First-principles data

Q: What does r2SCAN meta-GGA give for AgCu₂Sr₃Zn₃ (space group P-62c) (remark: doubtful: the cell and its end members may not have kept one structure)?
A: The enthalpy of mixing ΔH_mix from the P-62m end members SrAgZn and SrCuZn is -1.249 meV/atom.